First-principles data

formula	symmetry	theory	mean density of states in a window of roughly ±0.2 eV centred on EF [states/eV per atom]	polycrystalline shear modulus in the Voigt-Reuss-Hill approximation [GPa]	E_VRH [GPa]	elastic modulus C11 [GPa]	elastic modulus C12 [GPa]	elastic modulus C44 [GPa]
L12 ZnPt3	Pm-3m, cubic	DFT-PBEsol	0.896	82.75	223.4	317.7	212.8	112.3